DFT results

Ag2GaAlS4 (space group Ama2) by r2SCAN+rVV10 -> volume 21 A^3/atom